{"compound": "Ga5Si", "space_group": "#64", "system": "non-spin-polarized", "method": "DFT (r2SCAN)", "theoretical energy band gap [eV]": 0.0}
{"compound": "K2MoBr6", "space_group": "P4/mnc", "method": "r2SCAN+U+rVV10", "formation energy [eV/atom]": -1.3}
{"compound": "YIn3O6", "space_group": "#11", "method": "DFT (r2SCAN)", "ρ_calc [g/cm^3]": 7.09, "crystal binding energy relative to isolated atoms [eV/atom]": 5.14}
{"compound": "BeTiN2", "space_group": "P3m1", "method": "DFT (r2SCAN)", "magnetization M [μB per atom]": 0.0}
{"compound": "Zn2N", "space_group": "#164", "method": "DFT (r2SCAN)", "volume per atom [Å³/atom]": 13}
{"compound": "YMo2N3", "space_group": "P-31m", "method": "DFT (r2SCAN)", "volume per atom [Å³/atom]": 12}
{"compound": "WFe2Co9Ga4", "space_group": "P4/mmm", "method": "DFT (r2SCAN)", "volume per atom [Å³/atom]": 12}
{"compound": "SrFeSi2O6", "space_group": "P-1", "method": "r2SCAN+U", "volume per atom [Å³/atom]": 14}
{"compound": "Ni3GaAs3", "space_group": "#6", "method": "r2SCAN+rVV10", "magnetization M [μB per atom]": 0.0}
{"compound": "MgAl3O", "space_group": "#156", "method": "DFT (r2SCAN)", "ρ_calc [g/cm^3]": 2.98, "ΔE vs. competing phases [meV per atom]": 30, "crystal binding energy relative to isolated atoms [eV/atom]": 4.22, "D(EF) [per eV per atom]": 0.22}
{"compound": "Er2Fe17H", "space_group": "#166", "method": "DFT (r2SCAN)", "remark": "4f moments left out", "highest magnetic moment on any atom [μB]": 2.90, "saturation magnetic polarisation Js [T]": 1.95, "magnitude of the spin polarization at the Fermi level [%]": 49, "min(E_non-FM) − EFM [meV per magnetic atom]": 142}
{"compound": "MgCdGe2P4", "space_group": "#82", "method": "hybrid DFT (HSE06)", "volume per atom [Å³/atom]": 22}
{"compound": "Mg5Se3S2", "space_group": "C2/m", "method": "r2SCAN+rVV10", "formation energy [eV/atom]": -1.6}
{"compound": "LiInTe2 (lithium indium telluride)", "space_group": "#33", "method": "hybrid DFT (HSE06)", "theoretical energy band gap [eV]": 2.4, "experiment": "LiInTe2 (chalcopyrite, I-42d): band gap 1.46 eV"}
{"compound": "Gd5Ru2O12", "space_group": "C2/m", "method": "DFT (r2SCAN)", "elastic shear modulus [GPa]": 69, "Young's modulus (Y) [GPa]": 182}
{"compound": "ordered Ba0.5Sr0.5Ge2", "space_group": "#164", "system": "(01-11)-oriented surface", "method": "DFT (r2SCAN)", "E_vac − EF [eV]": 3.4}